Calculated properties

According to r²SCANh, ordered AgZnInSe₁.₅S₁.₅ in P1, #1 has a formation energy referenced to the Cm phases of AgZnInS₃ and AgZnInSe₃ of 3.863 meV atom⁻¹.
At the DFT-HSE06 level, ordered AgZnInSe₂.₅S₀.₅ in P1, #1 (remark: doubtful: it includes the strain energy of another functional's geometry) shows a formation energy referenced to the Cm phases of AgZnInS₃ and AgZnInSe₃ of 3.682 meV atom⁻¹.
According to r²SCANh, AgZnInSeS2 in P1 has a formation energy referenced to the Cm phases of AgZnInS₃ and AgZnInSe₃ of 3.813 meV atom⁻¹.